Relaxed structures from a DFT study of interstitial C near the interface of nitrided SiO2 on the polar faces of 4H-SiC

They can include metastable forms and reference structures, such as a clean host or a free molecule. Learned potentials proposed many of the starting structures, and made any amorphous part.

A periodic cell (C167H6N26O124Si244, charge +1, net moment 1 μB), relaxed in HSE06:
567
Lattice="10.6704 11.089 0 -11.524 11.089 0 -0.4669 -0.38 26.8402" pbc="T T T"
C -3.554 11.778 0.637
C 7.56 11.787 0.558
C 3.285 7.291 0.708
C 0.199 7.946 0.701
C -9.496 13.15 0.732
C 1.605 13.147 0.737
C 2.857 18.378 0.709
C -0.227 19.026 0.697
C -0.971 2.94 0.819
C -4.766 6.517 0.769
C -1.404 14.019 0.825
C -5.19 17.602 0.766
C 1.209 5.059 0.885
N -2.731 8.789 0.924
N 8.371 8.783 0.911
N -5.695 9.562 0.906
N 5.403 9.564 0.894
N -0.561 10.974 0.939
N 10.543 10.967 0.919
C 0.781 16.143 0.882
N -1.854 5.824 1.033
N -8.648 10.247 0.966
N 2.446 10.248 0.967
N -6.518 12.466 0.956
N 4.578 12.464 0.95
N -4.43 14.686 0.991
N 6.666 14.696 0.994
N -7.333 15.372 0.998
N 3.764 15.371 0.998
N -2.279 16.907 1.032
Si -6.077 7.847 1.317
Si 5.023 7.853 1.307
Si -1.055 9.283 1.335
Si -4.009 9.982 1.325
Si 7.101 10.006 1.277
Si 9.301 12.221 1.327
Si -1.481 20.373 1.316
Si 0.76 3.333 1.446
Si 2.94 5.518 1.447
Si -3.057 7.07 1.431
Si 1.989 8.548 1.354
Si -6.965 10.754 1.399
Si 4.138 10.756 1.39
Si -9.95 11.411 1.382
Si 1.154 11.411 1.392
Si -1.785 12.222 1.373
Si -4.867 13 1.418
Si 6.255 12.989 1.371
Si -7.772 13.68 1.391
Si 3.337 13.676 1.393
Si 2.516 16.602 1.446
Si -3.482 18.165 1.425
Si 1.561 19.635 1.352
Si -2.325 4.134 1.456
Si -0.166 6.248 1.49
Si 0.34 14.419 1.45
Si -2.752 15.227 1.465
Si -5.688 15.868 1.459
Si 5.413 15.864 1.458
Si -0.591 17.336 1.492
C -6.109 7.771 3.223
C 4.991 7.772 3.216
C 1.989 8.496 3.246
C -0.975 9.237 3.236
C -3.974 10.025 3.226
C 7.127 10.028 3.201
C 9.255 12.221 3.228
C 1.561 19.584 3.245
C -1.4 20.325 3.224
C 0.743 3.333 3.309
C -2.269 4.086 3.318
C 2.88 5.564 3.311
C -0.123 6.287 3.337
C -3.123 7.055 3.3
C -6.959 10.732 3.276
C 4.14 10.732 3.27
C -9.948 11.467 3.267
C 1.149 11.467 3.273
C -1.845 12.221 3.252
C -4.819 12.945 3.284
C 6.282 12.943 3.258
C -7.814 13.679 3.28
C 3.284 13.679 3.28
C 0.316 14.42 3.311
C -2.696 15.174 3.322
C -5.67 15.915 3.32
C 5.426 15.917 3.32
C 2.451 16.651 3.31
C -0.55 17.374 3.337
C -3.549 18.144 3.295
Si 0.297 1.603 3.899
Si 2.449 3.83 3.929
Si -0.553 4.559 3.938
Si -3.544 5.325 3.94
Si 4.58 6.063 3.921
Si 1.588 6.786 3.925
Si -1.411 7.534 3.926
Si -4.405 8.29 3.89
Si 6.696 8.298 3.875
Si -7.394 9.003 3.885
Si 3.707 9.004 3.881
Si 0.721 9.736 3.894
Si -2.261 10.481 3.878
Si 8.836 10.485 3.859
Si -5.256 11.226 3.912
Si 5.849 11.228 3.894
Si -8.243 11.958 3.912
Si 2.861 11.957 3.912
Si -0.125 12.693 3.912
Si -3.12 13.444 3.922
Si 7.979 13.439 3.904
Si -6.106 14.182 3.925
Si 5 14.177 3.915
Si 2.026 14.917 3.93
Si -0.978 15.649 3.942
Si -3.971 16.419 3.941
Si 4.152 17.149 3.924
Si 1.161 17.874 3.925
Si -1.838 18.627 3.92
Si 0.292 20.826 3.888
C 0.298 1.606 5.787
C 2.446 3.834 5.808
C -0.55 4.568 5.812
C -3.542 5.324 5.815
C 4.579 6.063 5.803
C 1.586 6.79 5.809
C -1.412 7.536 5.806
C -4.406 8.28 5.788
C 6.693 8.282 5.779
C -7.389 9.003 5.787
C 3.709 9.003 5.783
C 0.725 9.735 5.786
C -2.263 10.478 5.773
C 8.835 10.478 5.761
C -5.251 11.226 5.802
C 5.848 11.226 5.791
C -8.236 11.962 5.8
C 2.862 11.961 5.8
C -0.127 12.695 5.795
C -3.114 13.439 5.804
C 7.984 13.438 5.793
C -6.095 14.183 5.805
C 5.005 14.182 5.799
C 2.019 14.923 5.808
C -0.977 15.656 5.815
C -3.969 16.413 5.815
C 4.151 17.151 5.805
C 1.159 17.879 5.809
C -1.838 18.625 5.802
C 0.298 20.824 5.782
Si 0.734 3.333 6.415
Si -2.265 4.082 6.413
Si 2.875 5.563 6.423
Si -0.129 6.303 6.418
Si -3.12 7.048 6.43
Si -6.106 7.782 6.43
Si 4.994 7.784 6.425
Si 2.007 8.512 6.431
Si -0.98 9.256 6.424
Si -3.971 9.996 6.422
Si 7.128 9.998 6.412
Si -6.96 10.727 6.426
Si 4.141 10.727 6.42
Si -9.945 11.458 6.406
Si 1.155 11.457 6.409
Si -1.835 12.197 6.409
Si 9.262 12.197 6.399
Si -4.82 12.949 6.431
Si 6.28 12.947 6.423
Si -7.8 13.689 6.422
Si 3.301 13.688 6.42
Si 0.309 14.424 6.42
Si -2.692 15.174 6.419
Si -5.674 15.914 6.432
Si 5.424 15.911 6.43
Si 2.448 16.651 6.424
Si -0.556 17.393 6.418
Si -3.547 18.14 6.426
Si 1.578 19.601 6.432
Si -1.408 20.347 6.418
C -1.407 1.103 8.275
C 0.737 3.336 8.293
C -2.27 4.089 8.281
C -5.25 4.822 8.315
C 2.879 5.562 8.297
C -0.133 6.309 8.29
C -3.116 7.045 8.318
C -6.106 7.777 8.317
C 4.993 7.778 8.313
C -9.092 8.511 8.326
C 2.006 8.511 8.325
C -0.977 9.26 8.312
C -3.971 9.994 8.31
C 7.127 9.994 8.303
C -6.959 10.726 8.318
C 4.14 10.726 8.314
C -9.94 11.453 8.283
C 1.158 11.453 8.285
C -1.834 12.192 8.281
C -4.818 12.952 8.315
C 6.28 12.951 8.309
C -7.791 13.692 8.296
C 3.307 13.693 8.294
C 0.31 14.426 8.297
C -2.697 15.179 8.286
C -5.676 15.911 8.316
C 2.452 16.652 8.299
C -0.56 17.398 8.291
C -3.543 18.135 8.315
C -1.404 20.349 8.308
Si -1.004 2.837 8.865
Si -3.965 3.592 8.936
Si 1.165 5.096 8.889
Si -1.829 5.804 8.934
Si -4.825 6.547 8.947
Si -2.684 8.772 8.944
Si 5.422 9.495 8.947
Si -11.64 10.983 8.936
Si -0.541 10.983 8.939
Si -3.537 11.718 8.939
Si 7.561 11.718 8.934
Si -6.527 12.455 8.944
Si 4.571 12.455 8.94
Si -9.488 13.166 8.889
Si 1.61 13.167 8.89
Si -1.43 13.927 8.869
Si -4.392 14.683 8.94
Si 0.738 16.186 8.893
Si -2.255 16.895 8.935
Si -5.251 17.636 8.946
Si -3.111 19.862 8.94
Si -7.81 7.279 8.961
Si 3.289 7.279 8.958
Si 0.293 8.021 8.954
Si -5.677 9.495 8.951
Si -8.668 10.235 8.959
Si 2.431 10.235 8.957
Si -7.379 15.416 8.951
Si 3.718 15.416 8.951
Si -0.135 19.111 8.954
C -1.01 2.836 10.711
C 1.168 5.108 10.747
C -9.475 13.155 10.747
C 1.622 13.156 10.748
C -1.436 13.926 10.714
C -3.957 3.598 10.827
C -1.824 5.801 10.831
C -4.82 6.547 10.839
C -2.679 8.781 10.834
C -5.682 9.485 10.848
C 5.416 9.484 10.844
C -11.63 10.993 10.838
C -0.532 10.993 10.84
C -3.533 11.724 10.832
C 7.564 11.723 10.827
C -6.53 12.455 10.835
C 4.567 12.456 10.832
C -4.383 14.688 10.83
C 0.741 16.198 10.751
C -2.249 16.892 10.833
C -5.246 17.635 10.838
C -3.107 19.869 10.831
C -7.816 7.271 10.865
C 3.282 7.27 10.861
C 0.282 8.017 10.858
C -8.672 10.229 10.868
C 2.426 10.229 10.866
C -7.374 15.418 10.855
C 3.722 15.419 10.857
C -0.146 19.107 10.86
Si 0.734 3.335 11.138
Si 0.308 14.425 11.141
Si -1.386 1.145 11.431
Si -2.229 4.064 11.432
Si -3.104 7.049 11.433
Si 7.122 10.001 11.449
Si -1.811 12.235 11.433
Si -4.823 12.964 11.438
Si 6.275 12.963 11.434
Si -2.655 15.155 11.435
Si -3.531 18.139 11.433
Si -5.229 4.823 11.475
Si 2.846 5.54 11.486
Si -0.12 6.276 11.483
Si -6.11 7.753 11.493
Si 4.988 7.752 11.489
Si -9.112 8.496 11.487
Si 1.987 8.495 11.483
Si -0.975 9.282 11.473
Si -3.976 10.001 11.452
Si -6.956 10.727 11.462
Si 4.143 10.727 11.459
Si -9.932 11.485 11.502
Si 1.166 11.485 11.504
Si -7.818 13.69 11.461
Si 3.28 13.69 11.46
Si -5.657 15.913 11.476
Si 2.42 16.631 11.491
Si -0.545 17.366 11.488
Si -1.404 20.371 11.473
C 0.737 3.329 12.861
C 0.311 14.419 12.864
C -1.367 1.173 13.326
C -2.191 4.052 13.347
C -3.095 7.063 13.295
C -3.984 10.012 13.336
C 7.114 10.011 13.333
C 4.141 10.714 13.348
C -1.792 12.263 13.327
C -4.838 12.977 13.306
C 6.26 12.975 13.301
C -2.617 15.143 13.349
C -3.522 18.15 13.296
C -5.187 4.835 13.386
C 2.826 5.501 13.419
C -0.129 6.251 13.432
C -6.126 7.724 13.413
C 4.972 7.723 13.408
C -9.129 8.486 13.371
C 1.97 8.483 13.367
C -0.978 9.315 13.381
C -6.957 10.714 13.352
C -7.833 13.704 13.368
C 3.264 13.704 13.366
C -5.615 15.924 13.388
C 2.4 16.593 13.428
C -0.552 17.342 13.44
C -1.409 20.403 13.38
C -9.929 11.509 13.489
C 1.17 11.508 13.492
Si 0.36 1.842 13.885
Si -2.687 2.36 13.913
Si 2.212 3.737 13.877
Si -0.372 4.382 13.886
Si -3.428 5.334 13.914
Si -1.415 7.586 13.948
Si -7.413 8.984 13.927
Si 3.688 8.984 13.919
Si -2.288 10.556 13.931
Si 8.807 10.557 13.934
Si -5.265 11.253 13.94
Si 5.834 11.252 13.935
Si -0.065 12.932 13.887
Si -3.112 13.452 13.911
Si 1.787 14.827 13.88
Si -0.797 15.473 13.89
Si -3.856 16.424 13.916
Si -1.843 18.674 13.95
Si -6.54 5.964 14.049
Si 4.553 5.964 14.046
Si -4.394 8.267 13.963
Si 6.702 8.267 13.961
Si -8.186 11.981 14.001
Si 2.914 11.981 14.002
Si -6.1 14.222 13.984
Si 4.999 14.22 13.977
Si 1.564 6.728 14.067
Si -10.378 9.747 14.063
Si 0.726 9.744 14.066
Si 1.141 17.823 14.082
C 0.735 3.302 15.173
C 0.309 14.392 15.177
H -4.378 8.264 15.443
H 6.715 8.264 15.441
O -3.129 5.461 15.525
O -7.615 8.943 15.548
O 3.491 8.94 15.541
O -3.563 16.546 15.53
O -2.7 2.196 15.551
O -2.535 10.741 15.565
O 8.561 10.743 15.568
O -7.873 12.066 15.623
O 3.229 12.065 15.624
O -3.124 13.288 15.551
O 4.551 5.68 15.687
N -1.581 7.783 15.662
N -5.212 11.51 15.685
N 5.887 11.505 15.677
N -6.142 14.203 15.747
N 4.959 14.199 15.736
O 4.137 16.771 15.689
N -2.013 18.869 15.662
N 1.624 6.783 15.841
N 0.752 9.424 15.815
N 0.306 20.524 15.81
N 1.203 17.891 15.863
Si -3.586 11.85 16.164
Si 7.508 11.85 16.175
H 0.717 3.274 16.261
Si -8.972 8.446 16.284
Si 2.142 8.412 16.266
Si -6.457 12.565 16.28
Si 4.649 12.562 16.275
H 0.293 14.364 16.265
Si -2.094 6.324 16.416
Si -2.537 17.418 16.423
O -0.729 5.447 16.69
Si -0.607 8.78 16.689
Si -6.509 15.594 16.725
Si 4.607 15.588 16.715
O -1.169 16.545 16.709
Si -1.047 19.871 16.69
Si 0.615 6.259 17.168
Si 0.181 17.358 17.177
O -4.94 5.164 17.689
O -2.85 6.771 17.744
O 0.036 7.689 17.716
O -3.55 11.955 17.746
O -5.411 16.283 17.714
O -3.315 17.879 17.733
O -0.391 18.787 17.72
O 2.628 8.311 17.785
O -8.514 8.458 17.812
O -1.31 9.711 17.821
O 7.508 11.968 17.754
O -7.6 15.025 17.827
O 3.524 15.036 17.831
O -1.762 20.777 17.825
O -6.61 12.614 17.898
O 4.519 12.622 17.893
Si -4.201 6.342 18.496
Si -4.665 17.475 18.505
O 1.15 5.657 18.602
O -5.13 7.667 18.634
O 0.724 16.76 18.61
O 5.935 7.705 18.672
Si -7.54 13.674 18.728
Si 3.591 13.68 18.722
O 0.29 0.639 18.8
O -0.175 11.798 18.845
O 2.104 13.066 18.843
O -9.021 13.073 18.92
O 2.012 10.379 19.16
Si -1.08 10.497 19.202
Si -3.891 11.473 19.227
Si -1.512 21.563 19.207
Si 2.465 8.831 19.284
O -5.049 10.338 19.261
O 6.034 10.36 19.296
Si 7.204 11.485 19.251
Si -8.616 8.867 19.352
O -9.002 10.433 19.409
Si 1.331 11.815 19.45
Si -9.804 11.833 19.552
Si -5.545 8.834 19.667
Si 5.519 8.872 19.717
O -2.518 10.859 19.809
O 8.579 10.856 19.776
O -3.656 5.826 19.921
O -4.1 16.976 19.93
Si 0.681 6.382 20.015
O -7.122 8.777 19.962
O 3.926 8.844 19.958
Si 0.256 17.488 20.022
O -0.956 6.219 20.12
O 1.438 7.841 20.068
O -4.139 12.819 20.087
O 6.983 12.827 20.117
O -1.386 17.348 20.115
O 1.026 18.935 20.091
O -6.948 13.86 20.214
O 4.153 13.854 20.219
O -0.347 9.828 20.528
O -0.802 20.922 20.558
Si -2.294 5.518 20.738
Si -2.729 16.651 20.718
O -2.181 3.893 20.85
O -2.634 15.012 20.75
O -4.799 8.465 21.053
O 6.185 8.483 21.128
O 1.185 11.897 21.076
O -10.123 11.99 21.147
Si -3.661 13.863 21.229
Si -3.19 2.709 21.321
O 1.184 5.683 21.394
O 0.737 16.764 21.396
Si 0.319 10.697 21.741
Si -6.429 13.715 21.725
Si 4.691 13.689 21.729
Si -10.892 10.712 21.817
O -5.018 14.514 21.824
O 6.103 14.473 21.866
O -2.535 6.122 22.212
O -3.493 10.429 22.216
O 7.616 10.411 22.153
O -6.059 12.192 22.175
O 5.019 12.159 22.166
O -2.953 17.168 22.222
Si -4.499 9.17 22.441
O -2.923 13.002 22.417
O -2.471 1.837 22.485
Si 6.609 9.207 22.488
O -0.919 11.337 22.562
Si -2.471 11.518 22.741
O -0.574 0.074 22.768
O 1.234 9.925 22.818
O -9.824 9.964 22.786
O -7.546 14.204 22.759
O 3.568 14.197 22.758
Si 1.284 5.787 22.997
Si 8.537 11.425 22.994
Si 0.852 16.857 23
O -5.813 9.778 23.134
O 5.339 9.816 23.273
O 7.341 8.136 23.402
O -3.771 8.153 23.408
O 1.83 4.374 23.526
Si -3.366 6.594 23.486
O 2.333 6.921 23.462
Si -6.237 11.285 23.491
Si 4.867 11.327 23.544
O 1.415 15.445 23.514
Si -3.794 17.678 23.482
O 1.885 18.003 23.465
O -4.699 5.707 23.689
O -5.125 16.778 23.687
O -0.098 6.119 23.755
O -0.531 17.157 23.768
O -7.769 11.302 23.901
O 3.301 11.3 23.866
Si 3.174 3.67 24.036
Si 2.765 14.75 24.029
Si -9.063 10.373 24.158
Si 2.043 10.36 24.167
O 8.185 11.109 24.559
O -6.526 7.321 24.665
O 4.582 7.315 24.683
C -2.614 10.846 24.654
O -5.278 11.792 24.736
O 4.194 4.683 24.774
Si -5.814 5.872 24.837
Si 5.289 5.865 24.837
O -2.455 6.565 24.798
Si -8.122 7.525 24.794
Si 2.988 7.521 24.8
O 5.71 11.961 24.793
O 3.765 15.777 24.774
O -2.891 17.62 24.802
O -8.547 9.06 24.916
O 2.559 9.054 24.93
O -1.937 9.965 25
Si -0.976 6.055 25.112
O -10.003 11.243 25.128
O 1.09 11.228 25.133
O -8.88 13.638 25.073
O 2.224 13.634 25.072
Si -1.417 17.115 25.117
O -0.048 2.182 25.233
O -0.466 13.229 25.234
O -3.166 13.28 25.31
O -2.822 2.363 25.366
O -1.14 4.48 25.485
Si 7.175 11.953 25.521
O -1.604 15.524 25.475
Si 1.425 1.668 25.697
Si -3.978 11.914 25.671
Si 1.025 12.743 25.705
Si -1.367 2.917 25.844
Si -1.766 13.971 25.857
O 2.542 6.717 26.143
O -0.307 7.145 26.147
O 2.118 17.812 26.143
O -0.734 18.197 26.149
O -5.005 5.895 26.225
O -5.425 16.956 26.226
H 0.781 4.686 26.636
H 0.357 15.773 26.633
